At the r²SCAN+rVV10 level, SnH4 adsorbed on the α-cristobalite SiO2 (101) surface (4.9 single silanols nm⁻²) (undissociated, 0.61 molecules/nm²) shows a surface deformation energy of 0.00 eV, an energy cost of distorting the adsorbate from its free geometry to its adsorbed geometry of 0.00 eV, an adsorbate-surface interaction energy relative to the deformed fragments of -0.27 eV, a non-local dispersion part of the adsorption energy of -0.16 eV, a change in zero-point energy upon adsorption of 0.03 eV and a largest harmonic wavenumber of the adsorbed species of 1946 1/cm.
At the r²SCAN+rVV10 level, H2S/Ge(100)-(2×1) with OH and H on opposite ends of each dimer and every OH on the same side of the row (undissociated, 0.78 molecules/nm²) shows a surface deformation energy of 0.08 eV, an energy cost of distorting the adsorbate from its free geometry to its adsorbed geometry of 0.01 eV, an adsorbate-surface interaction energy relative to the deformed fragments of -0.55 eV, a non-local dispersion part of the adsorption energy of -0.15 eV, a change in zero-point energy upon adsorption of 0.06 eV and a largest harmonic wavenumber of the adsorbed species of 2659 1/cm.
At the r²SCAN+rVV10 level, SiCl4 adsorbed on H-terminated Si(100)-(2×1) with one H per dimer atom (undissociated, 0.85 molecules/nm²) shows a surface deformation energy of 0.01 eV, an energy cost of distorting the adsorbate from its free geometry to its adsorbed geometry of 0.00 eV, an adsorbate-surface interaction energy relative to the deformed fragments of -0.31 eV, a non-local dispersion part of the adsorption energy of -0.27 eV, a change in zero-point energy upon adsorption of 0.01 eV and a largest harmonic wavenumber of the adsorbed species of 610 1/cm.
At the r²SCAN+rVV10 level, CHF3 adsorbed on amorphous InGaZnO4 with 6.9 OH per nm² (coverage 0.86 per nm², intact) (remark: one small patch, and a learned potential made the glass; the surface is metastable, as it has a lower form) shows a surface deformation energy of 0.18 eV, an energy cost of distorting the adsorbate from its free geometry to its adsorbed geometry of 0.02 eV, an adsorbate-surface interaction energy relative to the deformed fragments of -0.71 eV, a non-local dispersion part of the adsorption energy of -0.20 eV, a change in zero-point energy upon adsorption of 0.02 eV and a largest harmonic wavenumber of the adsorbed species of 3183 1/cm.